DFT results

Task: estimate the r2SCAN meta-GGA result for Ba2TiOF6 in Cc.
Answer: centre wavenumber of the strongest Raman band 660 cm⁻¹, percentage contribution of the strongest mode to the total integrated Raman intensity 28, scattering efficiency of the strongest Raman-active phonon 270 ×10⁻⁹ per cm per sr, differential Raman cross section per unit volume summed over all lines 970 ×10⁻⁹ per cm per sr and directionally averaged high-frequency permittivity 2.74

Q: What does r2SCAN meta-GGA give for Mg14CdZnO16 in P4/mmm?
A: The centre wavenumber of the strongest Raman band is 646 cm⁻¹, the percentage contribution of the strongest mode to the total integrated Raman intensity is 28, the scattering efficiency of the strongest Raman-active phonon is 4.2 ×10⁻⁹ per cm per sr, the differential Raman cross section per unit volume summed over all lines is 15 ×10⁻⁹ per cm per sr and the directionally averaged high-frequency permittivity is 3.23.

Task: estimate the r2SCAN+rVV10 and r2SCAN result for BaAg2GeSe2S2 in C2.
Answer: centre wavenumber of the strongest Raman band 247 cm⁻¹, percentage contribution of the strongest mode to the total integrated Raman intensity 36, scattering efficiency of the strongest Raman-active phonon 2900 ×10⁻⁹ per cm per sr, differential Raman cross section per unit volume summed over all lines 8000 ×10⁻⁹ per cm per sr and directionally averaged high-frequency permittivity 6.55

Task: estimate the r2SCAN+rVV10 and r2SCAN result for orthorhombic lead monoxide.
Answer: centre wavenumber of the strongest Raman band 147 cm⁻¹, percentage contribution of the strongest mode to the total integrated Raman intensity 59, scattering efficiency of the strongest Raman-active phonon 2200 ×10⁻⁹ per cm per sr, differential Raman cross section per unit volume summed over all lines 3700 ×10⁻⁹ per cm per sr and directionally averaged high-frequency permittivity 6.21

When FeSi2 (Cmce) is measured, the electronic permittivity is 27.6 (298 K).
Task: estimate the r2SCAN meta-GGA result for β-iron disilicide.
Answer: centre wavenumber of the strongest Raman band 213 cm⁻¹, percentage contribution of the strongest mode to the total integrated Raman intensity 25, scattering efficiency of the strongest Raman-active phonon 14000 ×10⁻⁹ per cm per sr, differential Raman cross section per unit volume summed over all lines 56000 ×10⁻⁹ per cm per sr and directionally averaged high-frequency permittivity 21.00

Q: What does r2SCAN meta-GGA give for RhSi3P3 in P21?
A: The centre wavenumber of the strongest Raman band is 336 cm⁻¹, the percentage contribution of the strongest mode to the total integrated Raman intensity is 7, the scattering efficiency of the strongest Raman-active phonon is 660 ×10⁻⁹ per cm per sr, the differential Raman cross section per unit volume summed over all lines is 8900 ×10⁻⁹ per cm per sr and the directionally averaged high-frequency permittivity is 14.94.

When Se (P3121) is measured, the electronic permittivity is 13.3 (along c, 298 K, crystalline).
Q: What does r2SCAN+rVV10 and r2SCAN give for trigonal selenium?
A: The centre wavenumber of the strongest Raman band is 222 cm⁻¹, the percentage contribution of the strongest mode to the total integrated Raman intensity is 45, the scattering efficiency of the strongest Raman-active phonon is 37000 ×10⁻⁹ per cm per sr, the differential Raman cross section per unit volume summed over all lines is 83000 ×10⁻⁹ per cm per sr and the directionally averaged high-frequency permittivity is 10.70.

Task: estimate the r2SCAN+rVV10 and r2SCAN result for ErAgTe2 in P-421m.
Answer: centre wavenumber of the strongest Raman band 130 cm⁻¹, percentage contribution of the strongest mode to the total integrated Raman intensity 45, scattering efficiency of the strongest Raman-active phonon 2300 ×10⁻⁹ per cm per sr, differential Raman cross section per unit volume summed over all lines 5000 ×10⁻⁹ per cm per sr and directionally averaged high-frequency permittivity 9.89

Q: What does r2SCAN meta-GGA give for α-sodamide in Fddd (remark: In frozen waves, with the same functional and other k-points, the mode nearest to the one at 20 cm⁻¹ lies at 4, so that frequency is doubtful)?
A: The centre wavenumber of the strongest Raman band is 443 cm⁻¹, the percentage contribution of the strongest mode to the total integrated Raman intensity is 26, the scattering efficiency of the strongest Raman-active phonon is 280 ×10⁻⁹ per cm per sr, the differential Raman cross section per unit volume summed over all lines is 1100 ×10⁻⁹ per cm per sr and the directionally averaged high-frequency permittivity is 2.40.

Q: What does r2SCAN meta-GGA give for Ba7Cl2F12 in P-6?
A: The centre wavenumber of the strongest Raman band is 252 cm⁻¹, the percentage contribution of the strongest mode to the total integrated Raman intensity is 18, the scattering efficiency of the strongest Raman-active phonon is 11 ×10⁻⁹ per cm per sr, the differential Raman cross section per unit volume summed over all lines is 62 ×10⁻⁹ per cm per sr and the directionally averaged high-frequency permittivity is 2.57.

Task: estimate the r2SCAN meta-GGA result for KLiN2H4S2O6 in P21.
Answer: centre wavenumber of the strongest Raman band 3305 cm⁻¹, percentage contribution of the strongest mode to the total integrated Raman intensity 15, scattering efficiency of the strongest Raman-active phonon 37 ×10⁻⁹ per cm per sr, differential Raman cross section per unit volume summed over all lines 240 ×10⁻⁹ per cm per sr and directionally averaged high-frequency permittivity 2.25

Task: estimate the r2SCAN meta-GGA result for RbSr(CO3)F in P-6m2.
Answer: centre wavenumber of the strongest Raman band 129 cm⁻¹, percentage contribution of the strongest mode to the total integrated Raman intensity 72, scattering efficiency of the strongest Raman-active phonon 83 ×10⁻⁹ per cm per sr, differential Raman cross section per unit volume summed over all lines 120 ×10⁻⁹ per cm per sr and directionally averaged high-frequency permittivity 2.31